compound, system, functional, remark, C_Q(⁶⁷Zn) [MHz], quadrupolar asymmetry
amorphous phase of InGaZnO4 (270 K/ps quench), "Zn atom (bonded to 3 O; 3.43 Å from the defect) at interstitial H (charge -1; as H on metal; nearest metals In at 1.7 Å, Zn at 3.0 Å, Ga at 3.2 Å, Zn at 3.4 Å and Zn at 3.5 Å)", r²SCAN, such values missed their lab check; a learned potential made the glass; usually not the lowest form at this charge, 48.5, 0.49